DFT results

Crystal; Symmetry; Functional; Result; experimental value
MoSe₃SBr; P1̄; r2SCAN+rVV10; "hole effective mass at 10° from [11̄1̄] 1.3 mₑ; hole effective mass at 19° from [11̄1] 1.6 mₑ; hole effective mass at 21° from [111] 3.5 mₑ"; -
FrTlF₂; C2/m; DFT (r2SCAN); "b-axis hole mass m_h,b 0.99 mₑ; hole effective mass at 8° from [101̄] 2.6 mₑ; m* of holes at 27° from the normal to (001) 9.0 mₑ"; -
C₁₄H₃₀O₂₂S₂Zn; P1̄; r2SCAN+rVV10; b-axis hole mass m_h,b 3.5 mₑ; -
C₃₂H₃₀N₁₀O₄S₂; P1̄; r2SCAN+rVV10; "effective mass of holes at 6° to the b-axis 14 mₑ; m* of holes at 20° from the normal to (001) 32 mₑ"; -
MnIn₂Cl₄; Pbam; r2SCAN+U+rVV10; "m*_h,∥c 0.32 mₑ; a-axis hole mass m_h,a 0.42 mₑ; b-axis hole mass m_h,b 0.76 mₑ"; -
Sn₄SiTe₆; Cc; r2SCAN+rVV10; "a-axis hole mass m_h,a 0.13 mₑ; out-of-plane hole effective mass (⊥ ab) 1.1 mₑ; b-axis hole mass m_h,b 1.3 mₑ"; -
GdHBrCl; P6̄m2; r2SCAN+rVV10; "hole effective mass m_h* in the (001) plane 2.3 mₑ; m*_h,∥c 8.7 mₑ"; -
Ba₄La₂Cu₆O₁₃; Fmmm; DFT (r2SCAN); "a-axis hole mass m_h,a 0.70 mₑ; b-axis hole mass m_h,b 0.89 mₑ; m*_h,∥c 20 mₑ"; -
SmMoO₄; C2/c; r2SCAN+U; "hole effective mass at 11 degrees from the direction perpendicular to the bc plane 8.0 mₑ; b-axis hole mass m_h,b 17 mₑ; effective hole mass along a direction tilted 11° from the c axis 18 mₑ"; -
cadmium selenide; I4/m; r2SCAN+rVV10; "hole effective mass m_h* in the (001) plane 2.4 mₑ; m*_h,∥c 0.26 mₑ"; "CdSe (hexagonal (C6v), P63mc): hole mass = 1.1 m_e (single crystal, along c, A band); CdSe (wurtzite, P63mc): hole mass = 0.45 m_e (in the basal plane, A valence band)"
C22H18Cr2HgO10; P-1; r2SCAN+rVV10; "hole mass 11° off the (010) normal 26 mₑ; hole effective mass at 3° from the a axis 31 mₑ"; -
Hg₂InF₈; C2/m; r2SCAN+rVV10; "hole effective mass at 20° from the a axis 0.61 mₑ; m* of holes at 20° from the normal to (001) 4.3 mₑ; b-axis hole mass m_h,b 7.0 mₑ"; -
copper aluminate; I4₁/amd; DFT (r2SCAN); "hole effective mass m_h* in the (001) plane 1.3 mₑ; m*_h,∥c 3.8 mₑ"; -
MgIn₂IrO₆; R3; DFT (r2SCAN); "hole effective mass m_h* in the (001) plane 2.5 mₑ; m*_h,∥c 4.7 mₑ"; -
CsLaZn2Cl8; R-3; r2SCAN+rVV10; hole effective mass m_h* in the (001) plane 6.6 mₑ; -
AgCuIn₁₀S₁₆; P4̄m2; DFT (r2SCAN); "hole effective mass m_h* in the (001) plane 1.4 mₑ; m*_h,∥c 12 mₑ"; -
Cu₄PtO₅; P2/m; DFT (r2SCAN); "hole effective mass at 21° from the a axis 1.9 mₑ; b-axis hole mass m_h,b 3.6 mₑ; hole effective mass at 9° from [101] 6.8 mₑ"; -
magnesium hexafluoroantimonate; P1̄; r2SCAN+rVV10; "effective mass of holes at 8° to the b-axis 10 mₑ; hole effective mass at 12 degrees from the direction perpendicular to the bc plane 21 mₑ"; -
SrAg2GaF8; P2/m; DFT (r2SCAN); "b-axis hole mass m_h,b 3.8 mₑ; m* of holes at 2° from the normal to (001) 4.9 mₑ"; -
indium(III) sulfide; C2/m; DFT (r2SCAN); "hole effective mass at 6° from [101] 1.0 mₑ; b-axis hole mass m_h,b 1.2 mₑ; hole effective mass at 6° from [101̄] 1.8 mₑ"; -
PrTmS₃; P2₁/m; DFT (r2SCAN); "hole effective mass at 15 degrees from the direction perpendicular to the bc plane 0.43 mₑ; b-axis hole mass m_h,b 1.3 mₑ; effective hole mass along a direction tilted 15° from the c axis 1.6 mₑ"; -
Ba₆AsSe₃S₂; C2/m; r2SCAN+rVV10; "hole effective mass at 3° from [101̄] 2.8 mₑ; b-axis hole mass m_h,b 4.0 mₑ; hole effective mass at 2° from [101] 4.5 mₑ"; -
BiSb₃O₉; P2₁/m; DFT (r2SCAN); "hole effective mass at 4° from [101] 4.4 mₑ; b-axis hole mass m_h,b 5.7 mₑ; hole effective mass at 18° from [101̄] 50 mₑ"; -
Tl₃TmBi₂Te₆; C2/m; r2SCAN+rVV10; "m* of holes at 2° from the normal to (001) 0.38 mₑ; hole effective mass at 2° from the a axis 0.80 mₑ; b-axis hole mass m_h,b 0.93 mₑ"; -
Cd2GeCl6; P-31m; r2SCAN+rVV10; "hole effective mass m_h* in the (001) plane 1.7 mₑ; m*_h,∥c 1.1 mₑ"; -
Ca₄Ta₂O₉; Pbcn; DFT (r2SCAN); "b-axis hole mass m_h,b 7.0 mₑ; a-axis hole mass m_h,a 23 mₑ; m*_h,∥c 30 mₑ"; -
LaNiIO₆; P312; DFT (r2SCAN); "hole effective mass m_h* in the (001) plane 7.6 mₑ; m*_h,∥c 49 mₑ"; -
silicon dioxide; C2/m; DFT (r2SCAN); "b-axis hole mass m_h,b 1.0 mₑ; hole effective mass at 3 degrees from the direction perpendicular to the bc plane 6.1 mₑ"; -
PtGeF₆; C2/m; r2SCAN+rVV10; "hole effective mass at 20 degrees from the direction perpendicular to the bc plane 9.9 mₑ; b-axis hole mass m_h,b 13 mₑ; effective hole mass along a direction tilted 20° from the c axis 18 mₑ"; -
Tl₂TcClF₅; I4mm; DFT (r2SCAN); hole effective mass m_h* in the (001) plane 6.0 mₑ; -
Dy₆SeO₁₂; R3̄; DFT (r2SCAN); "hole effective mass m_h* in the (001) plane 2.9 mₑ; m*_h,∥c 8.1 mₑ"; -
magnesium telluride; R3̄m; r2SCAN+rVV10; "hole effective mass m_h* in the (001) plane 2.0 mₑ; m*_h,∥c 0.26 mₑ"; -